Simulation summary

Zn₂Cd₃S₅ (space group R3m, no. 160), ε_[112̄0] = +2%, uniaxial / PET-OMat-S (machine-learned potential) / strain energy per atom 1.673 meV/atom / σ (uniaxial, tension positive) 1.131 GPa
NbInSr₂N₄ (space group C2/m, no. 12) / PET-MAD-S 1.6+D3(BJ) (machine-learned potential) / ΔEf -0.90 eV/atom
Ga4As3P (space group P-43m) / DFT-PBEsol / ν (Hill average) 0.242 / Vickers hardness (empirical model) 6.867 GPa / polycrystalline P-wave velocity 5.148 km s⁻¹ / transverse wave speed cT in a polycrystalline solid 3.004 km s⁻¹ / Debye temperature from elastic constants 353.9 K
Sn₂W₂S₅Te₃ (space group P3m1, no. 156) / DFT (LDA) / DOS near EF (about ±0.4 eV) 0.246 states/eV per atom
Mn₄LiNaS₈ (space group F4̄3m, no. 216), +0.5% (110) biaxial strain / DFT-PBEsol / net magnetization 0.72 μB per atom
sodium tetrafluoroantimonate (space group R3̄m, no. 166) / DFT-r2SCAN / ΔEf -2.58 eV/atom
AgNbSi₂ (space group P4/nmm, no. 129) / DFT-PBE (remark: doubtful: it includes the strain energy of another functional's geometry) / ΔEf -0.21 eV/atom
Y2GeSiO7 (space group Cm) / DFT-r2SCAN (remark: doubtful: it includes the strain energy of another functional's geometry) / ΔEf -3.16 eV/atom
MgSbSe₃ (space group R3̄, no. 148) / PET-OMAD-S+D3(BJ) (machine-learned potential) / ΔEf -0.44 eV/atom
NiCoRu (space group I4mm, no. 107), constrained to the FeCoNi lattice / DFT-PBEsol / N(EF) 1.264 states/eV per atom / mean carrier speed at the Fermi energy 3.376 10⁵ m/s / spin polarization around the Fermi energy -4.64 % / maximum local spin moment 1.043 μ_B
NbTaO₅ (space group Pmc2₁, no. 26), ε_[010] = -1.5%, uniaxial / PET-OMAD-S (machine-learned potential) / average volume per atom 17.4 A^3/atom
GeSiP₂O (space group Cc, no. 9) / DFT-PBEsol / calculated energy band gap 1.05 eV